First-principles data

| formula | symmetry | functional | result |
|---|---|---|---|
| Pd8Si2Bi | #12 | r2SCAN | average QTAIM charge of Pd -0.30 e; average QTAIM charge of Si 0.93 e; average QTAIM charge of Bi 0.53 e |
| Rb2AgInCl6 double perovskite | Fm-3m | r2SCAN+rVV10 | average QTAIM charge of Rb 0.89 e; average QTAIM charge of Ag 0.67 e; average QTAIM charge of In 1.72 e; average QTAIM charge of Cl -0.70 e |
| ZrRuAl3 | #221 | r2SCAN | average QTAIM charge of Zr 1.29 e; average QTAIM charge of Ru -4.15 e; average QTAIM charge of Al 0.95 e |
| Sc4GaAsTe2 | P2/m | r2SCAN | average QTAIM charge of Sc 1.58 e; average QTAIM charge of Ga -1.85 e; average QTAIM charge of As -1.81 e; average QTAIM charge of Te -1.32 e |